DFT results

crystal	symmetry	theory	imaginary part of the interband dielectric function at 0.5 eV	imaginary part of the interband dielectric function at 0.75 eV	imaginary part of the interband dielectric function at 1 eV	imaginary part of the interband dielectric function at 1.25 eV	imaginary part of the interband dielectric function at 1.5 eV	imaginary part of the interband dielectric function at 2 eV
YTi2Pt2	I4/mmm	r²SCAN	29	32	24	23	19	20